At the r²SCAN level, Sc₄RuCu₂Ga (R-3m, No. 166) shows a density of electronic states g(E) within roughly 0.2 eV on either side of the Fermi level of 0.538 states/eV per atom.
According to HSE06, the (11-20) surface of MgAs2O6 (P-31m) (9.6 Å film) has a theoretical band-gap energy of 4.10 eV.